Calculations on the PbZrO₃/BaₓCa₁₋ₓSnO₃ (x = 0.5) heterojunction on PbZrO₃(001) with a dielectric-dependent hybrid+SOC yield a valence band step from Ba₀.₅Ca₀.₅SnO₃ to PbZrO₃ of 1.320 eV, a calculated band gap E_g of PbZrO₃ of 3.495 eV and a calculated band gap E_g of Ba₀.₅Ca₀.₅SnO₃ of 3.672 eV. With a dielectric-dependent hybrid+SOC, we obtain for the SrₓPb₁₋ₓZrO₃ (x = 0.5)/SrHfO₃ heterojunction on PbZr₀.₅Hf₀.₅O₃(001) a valence band step from SrHfO₃ to Sr₀.₅Pb₀.₅ZrO₃ of 1.257 eV, a calculated band gap E_g of Sr₀.₅Pb₀.₅ZrO₃ of 4.314 eV and a calculated band gap E_g of SrHfO₃ of 6.403 eV. With a dielectric-dependent hybrid+SOC, we obtain for the β-Ga₂O₃/β-Al₀.₇₅In₀.₅Ga₀.₇₅O₃ heterojunction on β-Ga₂O₃(001) (remark: this method failed a lab check: barrier for holes) a valence band step from β-Al₀.₇₅In₀.₅Ga₀.₇₅O₃ to β-Ga₂O₃ of -0.112 eV. With a dielectric-dependent hybrid+SOC, we obtain for the AgNbO₃/Ba₀.₅Ca₀.₅Hf₀.₇₅Ge₀.₂₅O₃ heterojunction on Ba₀.₅Ca₀.₅Hf₀.₇₅Ge₀.₂₅O₃(001) a valence band step from Ba₀.₅Ca₀.₅Hf₀.₇₅Ge₀.₂₅O₃ to AgNbO₃ of 1.088 eV, a calculated band gap E_g of AgNbO₃ of 2.225 eV and a calculated band gap E_g of Ba₀.₅Ca₀.₅Hf₀.₇₅Ge₀.₂₅O₃ of 6.196 eV. With a dielectric-dependent hybrid+SOC, we obtain for the NaNbO₃/La₀.₅Bi₀.₅Al₀.₂₅Sc₀.₇₅O₃ heterojunction on NaNbO₃(001) a valence band step from La₀.₅Bi₀.₅Al₀.₂₅Sc₀.₇₅O₃ to NaNbO₃ of -0.912 eV, a calculated band gap E_g of NaNbO₃ of 3.531 eV and a calculated band gap E_g of La₀.₅Bi₀.₅Al₀.₂₅Sc₀.₇₅O₃ of 3.592 eV. Calculations on SrZrO3/BiSc0.25Y0.75O3 on Ca0.5Pb0.5ZrO3(001) with a dielectric-dependent hybrid+SOC yield a valence band step from BiSc₀.₂₅Y₀.₇₅O₃ to SrZrO₃ of -1.414 eV, a calculated band gap E_g of SrZrO₃ of 5.912 eV and a calculated band gap E_g of BiSc₀.₂₅Y₀.₇₅O₃ of 3.583 eV. Calculations on the SrₓPb₁₋ₓTiO₃ (x = 0.5)/AgTaO₃ heterojunction on AgTaO₃(001) with a dielectric-dependent hybrid+SOC yield a valence band step from AgTaO₃ to Sr₀.₅Pb₀.₅TiO₃ of 0.531 eV, a calculated band gap E_g of Sr₀.₅Pb₀.₅TiO₃ of 2.569 eV and a calculated band gap E_g of AgTaO₃ of 3.324 eV. With HSE06+SOC, we obtain for the InₓGa₁₋ₓP (x = 0.3125)/ZnₓMg₁₋ₓSe (x = 0.875) heterojunction on In₀.₃₁₂₅Ga₀.₆₈₇₅P(110) a valence band step from Zn₀.₈₇₅Mg₀.₁₂₅Se to In₀.₃₁₂₅Ga₀.₆₈₇₅P of 0.482 eV, a calculated band gap E_g of In₀.₃₁₂₅Ga₀.₆₈₇₅P of 2.149 eV and a calculated band gap E_g of Zn₀.₈₇₅Mg₀.₁₂₅Se of 2.424 eV.